First-principles data

At the r2SCAN+rVV10 level, the reaction AsH3(g) → AsH2* + H* (dissociative adsorption) at the two atoms of one dimer (bare Ge and bare Ge) on clean Ge0.875Sn0.125(001)-(2×1), coherently strained to the Ge lattice constant (−1.9%) (surface cell area 2.56 nm²) (remark: one random arrangement of the alloy) shows a As-Ge distance at the transition state (a bond that the reaction forms) of 2.47 Å, a H-Ge distance at the transition state (a bond that the reaction forms) of 2.01 Å, a As-H distance at the transition state (a bond that the reaction breaks) of 1.69 Å and a lower bound on the transition state's imaginary frequency of 848 cm-1.
At the r2SCAN+rVV10 level, the reaction AsH3(g) → AsH2* + H* (dissociative adsorption) at the two atoms of one dimer (bare Ge and bare Ge) on clean Si(001)-(2×1) whose top two atomic layers are Ge (surface cell area 2.36 nm²) shows a As-Ge distance at the transition state (a bond that the reaction forms) of 2.47 Å, a H-Ge distance at the transition state (a bond that the reaction forms) of 1.99 Å, a As-H distance at the transition state (a bond that the reaction breaks) of 1.71 Å and a lower bound on the transition state's imaginary frequency of 859 cm-1.